the sublimation 1/2 Hg2(S2CNEt2)4(s) → HgC10H20N2S4(g) (molecular crystal, space group P21/c, 2 formula units per primitive cell) was studied in PBE0-D4//rev-vdW-DF2 (remark: the same calculation in rev-vdW-DF2 missed its lab check on differences between like compounds), where its ΔE_sub (static, no vibrations) equals 152.5 kJ/mol and its subl. enthalpy (298 K, ΔE_static − 2RT approximation) equals 147.5 kJ/mol. Within rev-vdW-DF2, solid Sc(C9H15O2)3 (C9H15O2 has SMILES CCCCC(C(C)=O)=C(C)[O-]) (molecular crystal, space group P-1, 2 formula units per primitive cell, hypothetical packing copied from the Co analogue) (remark: this method missed its lab check on differences between like compounds; this functional's sublimation energies depend on the pseudopotentials) is found to have a ΔE_sub (static, no vibrations) of 195.3 kJ/mol, a subl. enthalpy (298 K, ΔE_static − 2RT approximation) of 190.4 kJ/mol, a negative of the intermolecular lattice energy of 217.4 kJ/mol and a single-molecule energy change on optimisation in vacuo from the solid-state geometry of -22.0 kJ/mol. Within PBE0-D4//rev-vdW-DF2, solid Ti(iPr-amd)2Cl2 (molecular crystal, space group P21/c, 8 formula units per primitive cell, hypothetical packing copied from the Zr analogue) (remark: the same calculation in rev-vdW-DF2 missed its lab check on differences between like compounds; the crystal wasn't fully relaxed) is found to have a ΔE_sub (static, no vibrations) of 112.0 kJ/mol, a subl. enthalpy (298 K, ΔE_static − 2RT approximation) of 107.1 kJ/mol and a D4 term of the sublimation energy excluding zero-point and thermal effects of 125.2 kJ/mol. Within r²SCAN-D4//rev-vdW-DF2, solid Nb(C9H18N)4 (C9H18N has SMILES CC(C)(C)C(=[N-])C(C)(C)C) (molecular crystal, space group Pnna, 4 formula units per primitive cell) (remark: the same calculation in rev-vdW-DF2 missed its lab check on differences between like compounds) is found to have a ΔE_sub (static, no vibrations) of 149.3 kJ/mol, a subl. enthalpy (298 K, ΔE_static − 2RT approximation) of 144.4 kJ/mol and a D4 term of the sublimation energy excluding zero-point and thermal effects of 113.4 kJ/mol. Within r²SCAN+rVV10//rev-vdW-DF2, solid Co(C13H19N2)2 (C13H19N2 has SMILES CC(C)N=c1cccccc1[N-]C(C)C) (molecular crystal, space group P-1, 2 formula units per primitive cell) (remark: the same calculation in rev-vdW-DF2 missed its lab check on differences between like compounds) is found to have a ΔE_sub (static, no vibrations) of 168.5 kJ/mol and a subl. enthalpy (298 K, ΔE_static − 2RT approximation) of 163.5 kJ/mol. Within r²SCAN-D4//rev-vdW-DF2, the sublimation 1/2 Pb2(hmds)2(OiPr)2(s) → PbC9H25NOSi2(g) (molecular crystal, space group P-1, 1 formula unit per primitive cell) (remark: the same calculation in rev-vdW-DF2 missed its lab check on differences between like compounds) is found to have a ΔE_sub (static, no vibrations) of 151.6 kJ/mol and an enthalpy change on sublimation at 298 K of 148.0 kJ/mol. Within rev-vdW-DF2, solid Cr(C7H9O2)3 (C7H9O2 has SMILES CC(=O)C1=C([O-])CCC1) (molecular crystal, space group P21/c, 4 formula units per primitive cell, hypothetical packing copied from the Al analogue) (remark: this method missed its lab check on differences between like compounds; this functional's sublimation energies depend on the pseudopotentials) is found to have a ΔE_sub (static, no vibrations) of 189.3 kJ/mol, a subl. enthalpy (298 K, ΔE_static − 2RT approximation) of 184.4 kJ/mol, a negative of the intermolecular lattice energy of 195.6 kJ/mol and a single-molecule energy change on optimisation in vacuo from the solid-state geometry of -6.3 kJ/mol. the sublimation 1/2 Ga2(C6H14NO)2(Me)4(s) → GaC8H20NO(g) (C6H14NO has SMILES CC(C)N([O-])C(C)C) (molecular crystal, space group P-1, 1 formula unit per primitive cell, hypothetical packing copied from the Al analogue) was studied in PBE0-D4//rev-vdW-DF2 (remark: the same calculation in rev-vdW-DF2 missed its lab check on differences between like compounds), where its ΔE_sub (static, no vibrations) equals 135.9 kJ/mol and its enthalpy change on sublimation at 298 K equals 129.4 kJ/mol. solid Ga(C4H10NO)(tBu)2 (C4H10NO has SMILES CNCCC[O-]) (molecular crystal, space group Pbcn, 8 formula units per primitive cell) was studied in rev-vdW-DF2 (remark: this method missed its lab check on differences between like compounds; this functional's sublimation energies depend on the pseudopotentials), where its ΔE_sub (static, no vibrations) equals 120.0 kJ/mol, its subl. enthalpy (298 K, ΔE_static − 2RT approximation) equals 115.1 kJ/mol, its negative of the intermolecular lattice energy equals 132.1 kJ/mol and its single-molecule energy change on optimisation in vacuo from the solid-state geometry equals -12.1 kJ/mol. the sublimation 1/2 Ga2(C12H27O4Si)2(Me)4(s) → GaC14H33O4Si(g) (C12H27O4Si has SMILES CC(C)(C)O[Si]([O-])(OC(C)(C)C)OC(C)(C)C) (molecular crystal, space group Pnn2, 2 formula units per primitive cell, hypothetical packing copied from the Al analogue) was studied in r²SCAN+rVV10//rev-vdW-DF2 (remark: the same calculation in rev-vdW-DF2 missed its lab check on differences between like compounds), where its ΔE_sub (static, no vibrations) equals 160.1 kJ/mol and its subl. enthalpy (298 K, ΔE_static − 2RT approximation) equals 155.1 kJ/mol. solid Ti(C15H27N2)(C7H7) (C15H27N2 has SMILES CC(C)(C)c1nc(C(C)(C)C)c(C(C)(C)C)[n-]1, C7H7 has SMILES C1=CC=C[CH-]C=C1) (molecular crystal, space group P21/c, 4 formula units per primitive cell, hypothetical packing copied from the Zr analogue) was studied in PBE0-D4//rev-vdW-DF2 (remark: the same calculation in rev-vdW-DF2 missed its lab check on differences between like compounds), where its ΔE_sub (static, no vibrations) equals 102.9 kJ/mol, its subl. enthalpy (298 K, ΔE_static − 2RT approximation) equals 97.9 kJ/mol and its D4 term of the sublimation energy excluding zero-point and thermal effects equals 119.0 kJ/mol. Within rev-vdW-DF2, solid Ga(C9H15O2)3 (C9H15O2 has SMILES CCCCC(C(C)=O)=C(C)[O-]) (molecular crystal, space group P-1, 2 formula units per primitive cell, hypothetical packing copied from the Co analogue) (remark: this method missed its lab check on differences between like compounds; this functional's sublimation energies depend on the pseudopotentials) is found to have a ΔE_sub (static, no vibrations) of 199.6 kJ/mol, a subl. enthalpy (298 K, ΔE_static − 2RT approximation) of 194.6 kJ/mol, a negative of the intermolecular lattice energy of 222.2 kJ/mol and a single-molecule energy change on optimisation in vacuo from the solid-state geometry of -22.7 kJ/mol. the sublimation Ti2(dmap)2(OiPr)6(s) → Ti2(dmap)2(OiPr)6(g) (molecular crystal, space group P-1, 2 formula units per primitive cell, hypothetical packing copied from the Zr analogue, an ordered model of a disordered crystal) was studied in r²SCAN+rVV10//rev-vdW-DF2 (remark: the same calculation in rev-vdW-DF2 missed its lab check on differences between like compounds; the molecule's bonding changes as it leaves the crystal), where its ΔE_sub (static, no vibrations) equals 152.7 kJ/mol and its subl. enthalpy (298 K, ΔE_static − 2RT approximation) equals 147.8 kJ/mol. solid Ni(C11H25NPS)2 (C11H25NPS has SMILES CC(C)N=P([S-])(C(C)(C)C)C(C)(C)C) (molecular crystal, space group P21/c, 4 formula units per primitive cell) was studied in r²SCAN+rVV10//rev-vdW-DF2 (remark: the same calculation in rev-vdW-DF2 missed its lab check on differences between like compounds), where its ΔE_sub (static, no vibrations) equals 152.2 kJ/mol and its subl. enthalpy (298 K, ΔE_static − 2RT approximation) equals 147.2 kJ/mol. Within rev-vdW-DF2, solid Er(bipy)(C8H4F3O3)3 (C8H4F3O3 has SMILES O=C(C=C([O-])C(F)(F)F)c1ccco1) (molecular crystal, space group P21/c, 4 formula units per primitive cell, an ordered model of a disordered crystal) (remark: this method missed its lab check on differences between like compounds; this functional's sublimation energies depend on the pseudopotentials) is found to have a ΔE_sub (static, no vibrations) of 243.6 kJ/mol, a subl. enthalpy (298 K, ΔE_static − 2RT approximation) of 238.6 kJ/mol, a negative of the intermolecular lattice energy of 263.5 kJ/mol and a single-molecule energy change on optimisation in vacuo from the solid-state geometry of -20.0 kJ/mol. solid Y(C9H15O2)3(bipy) (C9H15O2 has SMILES CC(C)C(=O)C=C([O-])C(C)C) (molecular crystal, space group P-1, 4 formula units per primitive cell, hypothetical packing copied from the Er analogue) was studied in PBE0-D4//rev-vdW-DF2 (remark: the same calculation in rev-vdW-DF2 missed its lab check on differences between like compounds), where its ΔE_sub (static, no vibrations) equals 164.6 kJ/mol, its subl. enthalpy (298 K, ΔE_static − 2RT approximation) equals 159.7 kJ/mol and its D4 term of the sublimation energy excluding zero-point and thermal effects equals 199.5 kJ/mol. Within r²SCAN+rVV10//rev-vdW-DF2, solid CoGa2(C5H10O2)2(tBu)4 (C5H10O2 has SMILES CC(C)(C[O-])C[O-]) (molecular crystal, space group P-1, 3 formula units per primitive cell, an ordered model of a disordered crystal) (remark: the same calculation in rev-vdW-DF2 missed its lab check on differences between like compounds) is found to have a ΔE_sub (static, no vibrations) of 150.9 kJ/mol and a subl. enthalpy (298 K, ΔE_static − 2RT approximation) of 145.9 kJ/mol. the sublimation 1/4 K4(OSiMe3)4(s) → KC3H9OSi(g) (molecular crystal, space group F-43c, 2 formula units per primitive cell) was studied in r²SCAN-D4//rev-vdW-DF2 (remark: the same calculation in rev-vdW-DF2 missed its lab check on differences between like compounds), where its ΔE_sub (static, no vibrations) equals 185.1 kJ/mol and its enthalpy change on sublimation at 298 K equals 179.5 kJ/mol. Within rev-vdW-DF2, the sublimation 1/4 Zn4(C5H9O)4(Et)4(s) → ZnC7H14O(g) (C5H9O has SMILES [O-]CC1CCC1) (molecular crystal, space group I41/a, 2 formula units per primitive cell) (remark: this method missed its lab check on differences between like compounds; this functional's sublimation energies depend on the pseudopotentials) is found to have a ΔE_sub (static, no vibrations) of 155.8 kJ/mol and an enthalpy change on sublimation at 298 K of 151.2 kJ/mol. Within PBE0-D4//rev-vdW-DF2, solid Fe(C12H12) (C12H12 has SMILES c1c[cH-]c(CCc2ccc[cH-]2)c1) (molecular crystal, space group Pbca, 8 formula units per primitive cell) (remark: the same calculation in rev-vdW-DF2 missed its lab check on differences between like compounds) is found to have a ΔE_sub (static, no vibrations) of 82.9 kJ/mol, a subl. enthalpy (298 K, ΔE_static − 2RT approximation) of 77.9 kJ/mol and a D4 term of the sublimation energy excluding zero-point and thermal effects of 86.2 kJ/mol. solid In(C4H10NO)(tBu)2 (C4H10NO has SMILES CNCCC[O-]) (molecular crystal, space group Pbcn, 8 formula units per primitive cell, hypothetical packing copied from the Ga analogue) was studied in r²SCAN+rVV10//rev-vdW-DF2 (remark: the same calculation in rev-vdW-DF2 missed its lab check on differences between like compounds), where its ΔE_sub (static, no vibrations) equals 127.8 kJ/mol and its subl. enthalpy (298 K, ΔE_static − 2RT approximation) equals 122.8 kJ/mol. Within PBE0-D4//rev-vdW-DF2, solid Y(phen)(acac)3 (molecular crystal, space group P21/c, 4 formula units per primitive cell, hypothetical packing copied from the Er analogue) (remark: the same calculation in rev-vdW-DF2 missed its lab check on differences between like compounds) is found to have a ΔE_sub (static, no vibrations) of 181.8 kJ/mol, a subl. enthalpy (298 K, ΔE_static − 2RT approximation) of 176.8 kJ/mol and a D4 term of the sublimation energy excluding zero-point and thermal effects of 170.8 kJ/mol. solid Mo(C6H8N)3 (C6H8N has SMILES Cc1ccc(C)[n-]1) (molecular crystal, space group P21/c, 8 formula units per primitive cell) was studied in r²SCAN+rVV10//rev-vdW-DF2 (remark: the same calculation in rev-vdW-DF2 missed its lab check on differences between like compounds), where its ΔE_sub (static, no vibrations) equals 131.9 kJ/mol and its subl. enthalpy (298 K, ΔE_static − 2RT approximation) equals 127.0 kJ/mol. solid Lu(phen)(acac)3 (molecular crystal, space group P21/c, 4 formula units per primitive cell, hypothetical packing copied from the Er analogue) was studied in rev-vdW-DF2 (remark: this method missed its lab check on differences between like compounds; this functional's sublimation energies depend on the pseudopotentials), where its ΔE_sub (static, no vibrations) equals 191.7 kJ/mol, its subl. enthalpy (298 K, ΔE_static − 2RT approximation) equals 186.8 kJ/mol, its negative of the intermolecular lattice energy equals 205.4 kJ/mol and its single-molecule energy change on optimisation in vacuo from the solid-state geometry equals -13.7 kJ/mol. the sublimation Au3(C5HF6N2)3(s) → Au3(C5HF6N2)3(g) (C5HF6N2 has SMILES FC(F)(F)c1cc(C(F)(F)F)[n-]n1) (molecular crystal, space group P-1, 2 formula units per primitive cell) was studied in PBE0-D4//rev-vdW-DF2 (remark: the same calculation in rev-vdW-DF2 missed its lab check on differences between like compounds), where its ΔE_sub (static, no vibrations) equals 154.5 kJ/mol, its subl. enthalpy (298 K, ΔE_static − 2RT approximation) equals 149.6 kJ/mol and its D4 term of the sublimation energy excluding zero-point and thermal effects equals 189.2 kJ/mol. Within PBE0-D4//rev-vdW-DF2, solid Mo(C12H10N3)2(NtBu)2 (C12H10N3 has SMILES c1ccc(N=N[N-]c2ccccc2)cc1) (molecular crystal, space group P21/c, 4 formula units per primitive cell) (remark: the same calculation in rev-vdW-DF2 missed its lab check on differences between like compounds) is found to have a ΔE_sub (static, no vibrations) of 162.7 kJ/mol, a subl. enthalpy (298 K, ΔE_static − 2RT approximation) of 157.7 kJ/mol and a D4 term of the sublimation energy excluding zero-point and thermal effects of 187.4 kJ/mol. solid Sr(C2H12B2N)2(dme) (C2H12B2N has SMILES [BH3-][N+]([BH3-])(C)C) (molecular crystal, space group P-1, 4 formula units per primitive cell, hypothetical packing copied from the Ca analogue) was studied in PBE0-D4//rev-vdW-DF2 (remark: the same calculation in rev-vdW-DF2 missed its lab check on differences between like compounds), where its ΔE_sub (static, no vibrations) equals 110.0 kJ/mol, its subl. enthalpy (298 K, ΔE_static − 2RT approximation) equals 105.0 kJ/mol and its D4 term of the sublimation energy excluding zero-point and thermal effects equals 97.3 kJ/mol. solid Mn(C5H5)(C3H4)(CO)2 (C3H4 has SMILES C=C=C) (molecular crystal, space group P21/c, 8 formula units per primitive cell) was studied in rev-vdW-DF2 (remark: this method missed its lab check on differences between like compounds; this functional's sublimation energies depend on the pseudopotentials), where its ΔE_sub (static, no vibrations) equals 90.6 kJ/mol, its subl. enthalpy (298 K, ΔE_static − 2RT approximation) equals 85.6 kJ/mol, its negative of the intermolecular lattice energy equals 92.1 kJ/mol and its single-molecule energy change on optimisation in vacuo from the solid-state geometry equals -1.5 kJ/mol. Within rev-vdW-DF2, solid Os(C17H29)(CO)2H (C17H29 has SMILES CC(C)c1c[c-](C(C)C)c(C(C)C)c1C(C)C) (molecular crystal, space group C2/c, 4 formula units per primitive cell, hypothetical packing copied from the Ru analogue, an ordered model of a disordered crystal) (remark: this method missed its lab check on differences between like compounds; this functional's sublimation energies depend on the pseudopotentials) is found to have a ΔE_sub (static, no vibrations) of 123.5 kJ/mol, an enthalpy change on sublimation at 298 K of 118.8 kJ/mol, a negative of the intermolecular lattice energy of 132.2 kJ/mol and a single-molecule energy change on optimisation in vacuo from the solid-state geometry of -8.7 kJ/mol. solid Fe(C8H7F3NOS)2 (C8H7F3NOS has SMILES Cc1nc(C=C([O-])C(F)(F)F)sc1C) (molecular crystal, space group C2/c, 4 formula units per primitive cell) was studied in PBE0-D4//rev-vdW-DF2 (remark: the same calculation in rev-vdW-DF2 missed its lab check on differences between like compounds), where its ΔE_sub (static, no vibrations) equals 151.8 kJ/mol, its enthalpy change on sublimation at 298 K equals 146.8 kJ/mol and its D4 term of the sublimation energy excluding zero-point and thermal effects equals 164.2 kJ/mol. solid Sc(C12H19N2)3 (C12H19N2 has SMILES CC(C)N=C(C#CC1CC1)[N-]C(C)C) (molecular crystal, space group P-1, 2 formula units per primitive cell, hypothetical packing copied from the Ho analogue, an ordered model of a disordered crystal) was studied in r²SCAN-D4//rev-vdW-DF2 (remark: the same calculation in rev-vdW-DF2 missed its lab check on differences between like compounds), where its ΔE_sub (static, no vibrations) equals 171.1 kJ/mol, its subl. enthalpy (298 K, ΔE_static − 2RT approximation) equals 166.2 kJ/mol and its D4 term of the sublimation energy excluding zero-point and thermal effects equals 128.3 kJ/mol. Within PBE0-D4//rev-vdW-DF2, solid Mg(C13H19N2)2 (C13H19N2 has SMILES CC(C)N=c1cccccc1[N-]C(C)C) (molecular crystal, space group P21/c, 4 formula units per primitive cell) (remark: the same calculation in rev-vdW-DF2 missed its lab check on differences between like compounds) is found to have a ΔE_sub (static, no vibrations) of 142.2 kJ/mol, a subl. enthalpy (298 K, ΔE_static − 2RT approximation) of 137.2 kJ/mol and a D4 term of the sublimation energy excluding zero-point and thermal effects of 165.6 kJ/mol.